First-principles data

## tetragonal CoRuSi4 in P4/mmm
r2SCAN results
remark: doubtful: it includes the strain energy of another functional's geometry
excess enthalpy over a mechanical mixture of Fm-3m CoSi2 and Fm-3m RuSi2: -22.74 meV/atom